DFT results

We ran PBEsol on LaLuO3 in P3m1 (at 12 GPa) and found that its lattice constant a is 3.692 Å, its lattice constant c is 5.599 Å, its density is 9.093 g/cm³, its mean distance to the nearest neighbour is 2.229 Å, its shortest distance from La to its first shell of neighbours is 2.278 Å and its longest distance from La to its first shell of neighbours is 2.516 Å.

We ran r2SCAN on CaInVF6 in P312 (-2.25% uniaxial strain along [0001], other dimensions held) and found that its lowest optical phonon at the zone centre (negative if imaginary) is 44.18 cm⁻¹.

We ran LDA on RuMgO4 in Pnc2, #30 ((001) biaxial strain, ε_∥ = +1.6%, ε_⊥ = 0) and found that its theoretical band gap is 0.0 eV.

When ZnMg4S2Te3 in Imm2, #44 is calculated with PBEsol, the mean electronic relative permittivity is 5.694 and the long-wavelength refractive index (mean over directions) is 2.386.

We ran MACE-MPA-0 (machine-learned potential) on Fe2RuOsSr2Si4 in C222, #21 (remark: not the ground state) and found that its bulk modulus is 75 GPa.

When Al2RhRu2Ti in P4mm, #99 is calculated with HSE06, the theoretical band gap is 0.0 eV.

We ran SevenNet-0 (machine-learned potential) on V2CGe in R3m, #160 and found that its elastic Debye temperature is 389.4 K.

When IrRu2V3 in C2/m, #12 is calculated with PBEsol, the lowest optical phonon at the zone centre (negative if imaginary) is 11.89 cm⁻¹.

When Sn2SiGe3 in P3m1 is calculated with PET-MAD-S 1.6 (machine-learned potential) (remark: without LO-TO splitting), the top optical phonon is 346 cm⁻¹.

When YCaAsS in R3m, #160 is calculated with r2SCAN, the energy of formation is -2.1 eV per atom.

We ran r2SCAN+rVV10 on ordered WSe1.25Te0.75 in P3m1, #156 (remark: without LO-TO splitting) and found that its top optical phonon is 301 cm⁻¹.

We ran r2SCAN on Pd4Rh2La in I4/mmm, #139 and found that its density of states within about 0.2 eV of the Fermi level is 0.927 states/eV per atom.

In the lab, In2Ag (C16, I4/mcm) shows a band gap of 0 eV (a metal, no gap). We ran HSE06 on In2Ag in P4/nmm, #129 and found that its theoretical band gap is 0.0 eV.

When AlZn2Sc3Mg3 in P-62m, #189 is calculated with HSEsol, the volume is 20 Å³ per atom.

When TaRh4Al5 in P4/mmm (on the lattice of TaNi4Al5) is calculated with mBEEF, the theoretical band gap is 0.0 eV.

We ran PBEsol on AgZr2Si in P4/mmm, #123 (constrained to the Zr2AgAl lattice) and found that its theoretical band gap is 0.0 eV.

When Cd3MgS2Te2 in Amm2, #38 is calculated with r2SCAN, the hole mass (harmonic mean over directions) is 0.328 m_e and the highest zone-centre vibration of the computed cell is 306.2 cm⁻¹.

When SnCu4Ag in F-43m, #216 is calculated with PBEsol, the resistivity at 300 K is 11 μΩ cm.

When Al3Ni2Ti in P4/mmm, #123 is calculated with GAM, the density of states within about 0.2 eV of the Fermi level is 0.591 states/eV per atom.

When Sr2Zn4GaSnGe2 in Amm2 is calculated with PBEsol+D3(BJ), the theoretical band gap is 0.0 eV.

We ran optB88-vdW on TiLi2F6 in P-31m, #162 and found that its hole mass (harmonic mean over directions) is 2.167 m_e.

We ran HSE06 on ZnRu2Nb in Fm-3m, #225 (pressurized to 10 GPa) and found that its lowest optical phonon at the zone centre (negative if imaginary) is 193.7 cm⁻¹.

When TiIn2F6 in C2/m, #12 is calculated with r2SCAN+rVV10 (remark: without LO-TO splitting), the top optical phonon is 595 cm⁻¹.

We ran HSE06 on CuLuSi in P6_3mc, #186 (ε_biax = +1% in the (0001) plane) and found that its lowest optical phonon at the zone centre (negative if imaginary) is 101.2 cm⁻¹.